When Cl4 K1 Na2 Tl1 in P2/m, no. 10 is calculated with HSE03, the calculated Eg is 4.45 eV.
When O6 Pb3 Sn1 in R3, no. 146 is calculated with DFT-PBEsol, the density ρ is 7.731 g cm⁻³, the nearest-neighbor distance averaged over all atoms is 2.164 Å, the cell length a is 5.644 Å, the average distance d_avg from Pb to the 3 nearest atoms is 2.207 Å and the average distance d_avg from Sn to the 3 nearest atoms is 2.132 Å.
We ran DFT-r2SCAN on beta-lutetium disilicate and found that its mean electronic dielectric constant ε∞ is 3.102 and its directionally averaged long-wavelength refractive index is 1.761. Measurements on Lu2Si2O7 (C2/m) find a refractive index of 1.74 (Ce-doped).
When Ba2SnNbO6 in Fm-3m is calculated with MACE-MPA-0 (machine-learned potential) (remark: without LO-TO splitting), the ω_max(Γ) is 408 1/cm.
When LuNbGe4 in Amm2 is calculated with DFT-PBEsol (remark: doubtful: it relaxed to a cell whose proportions differ from the given one's by over 8%), the bulk modulus K is 109 GPa.
We ran r2SCAN+D4 on CaMgS2 in P4/mmm and found that its heat of formation is -2.04 eV/atom.
We ran DFT (LDA) on molybdenum monophosphide in P-6m2, no. 187 (+1.6% uniaxial strain along [1-100]) and found that its electronic DOS in a window of about ±0.2 eV centered on the Fermi energy is 0.426 states/eV per atom, its Fermi-surface average of vF is 5.813 10⁵ m/s, its strain-induced change in total energy is 3.403 meV per atom and its axial stress under uniaxial loading (tensile positive) is 4.740 GPa.
When Ag2 Sr1 Y1 in Fm-3m, no. 225 is calculated with DFT-r2SCAN, the electronic DOS in a window of about ±0.2 eV centered on the Fermi energy is 0.733 states/eV per atom, the Fermi-surface average of vF is 5.577 10⁵ m/s, the directionally averaged bare plasma frequency is 5.441 eV and the direction-averaged ρλ is 10.58 10⁻¹⁶ Ω m².